Relaxed structures from a DFT study of the recoil ejection of Cl from the surface of initially bare amorphous InGaZnO4, then modified (added HCl: 1.7 per nm²)

They can include metastable forms, forms that only their symmetry keeps from distorting, and reference structures, such as a clean host or a free molecule. Many lattices were held, and may come from another functional. Learned potentials proposed many of the starting structures, and made any amorphous part.

A slab (2 Cl, 12 Ga, 8 H, 12 In, 51 O and 12 Zn atoms), relaxed in r2SCAN with the first 49 atoms held:
97
Lattice="10.829 0 0 0.3179 10.7511 0 0 0 26" pbc="T T F"
H 6.159 1.301 2.038
H 9.985 6.903 2
O 6.706 1.677 2.732
H 1.831 8.44 2.737
O 10.09 6.826 2.95
O 8.868 9.608 3.05
H 6.772 5.285 3.134
O 2.513 8.651 3.381
H 3.297 10.146 3.561
Zn 3.717 7.121 3.902
Zn 6.086 3.032 4.03
O 6.423 4.947 3.963
O 2.601 5.678 4.016
In 7.698 0.346 4.124
Zn 0.766 6.134 4.088
Ga 9.493 8.29 4.071
O 3.888 10.652 4.162
O 5.386 7.717 4.442
O 4.489 2.702 5.114
O 0.259 7.92 5.051
O 1.716 3.176 5.243
Zn 1.709 9.127 5.236
Ga 4.83 9.322 5.173
O 7.258 2.042 5.269
In 2.622 1.39 5.402
H 9.552 5.044 5.396
O 10.501 5.272 5.447
O 6.345 10.305 5.376
O 8.415 7.617 5.45
In 3.377 4.463 5.578
In 6.727 6.307 5.645
O 9.246 10.389 5.787
O 0.994 0.127 5.881
O 3.435 8.629 6.243
In 5.629 1.426 6.6
O 8.09 4.944 6.619
O 4.987 5.459 6.582
Ga 10.218 0.599 6.681
O 9.913 2.411 6.734
Zn 8.079 2.971 6.749
In 10.23 7.105 6.838
In 7.68 9.351 6.783
In 0.573 3.853 6.89
O 3.678 0.929 7.12
O 2.184 5.177 7.183
Zn 4.381 7.154 7.381
O 6.287 7.765 7.385
O 6.467 2.804 7.964
Zn 2.419 8.977 7.968
O 0.56 8.487 7.907
O 6.561 0.081 7.985
O 10.43 5.535 8.222
Zn 5.736 4.576 8.27
O 1.496 2.482 8.45
Ga 8.691 4.996 8.439
O 8.739 8.295 8.388
O 9.946 0.31 8.512
Ga 2.929 1.27 8.81
O 3.223 7.342 8.927
Ga 10.201 9.283 9.087
In 2.43 5.418 9.201
O 7.166 5.71 9.177
Ga 7.06 7.569 9.211
O 8.987 3.349 9.263
O 2.842 10.27 9.291
In 6.414 1.233 9.635
In 10.625 1.985 9.624
O 4.321 4.637 9.607
O 4.341 1.753 9.931
O 5.686 8.572 10.109
Zn 3.801 8.475 10.461
O 1.344 4.665 10.799
O 10.671 9.602 10.817
Ga 4.743 3.37 10.873
O 1.348 1.435 11.007
O 6.547 2.927 10.962
Ga 8.292 3.357 11.025
O 7.978 7.82 11.038
Zn 1.802 10.31 10.972
O 7.633 10.741 11.077
O 9.482 2.025 11.515
Ga 6.775 9.18 11.494
O 8.969 4.952 11.604
Zn 9.119 0.126 11.809
O 2.448 8.708 11.777
Ga 10.803 5.116 11.922
In 2.051 2.981 12.08
Ga 8.562 6.669 12.334
Zn 0.647 8.374 12.307
O 3.908 3.484 12.465
O 10.468 6.795 12.527
H 10.477 2.985 12.913
O 0.334 3.665 13.119
Cl 5.756 9.208 13.389
Cl 10.267 9.914 13.729
O 7.623 6.453 13.826
H 7.002 7.174 14
